{"compound": "RbGaH2", "space_group": "Pnma", "method": "HSE06", "calculated minimum vertical gap between the valence and conduction bands [eV]": 2.20}
{"compound": "TlCu2O2", "space_group": "Imma", "method": "HSE06+D3", "calculated minimum vertical gap between the valence and conduction bands [eV]": 2.15, "crystallographic density Dx [g/cm³]": 8.33}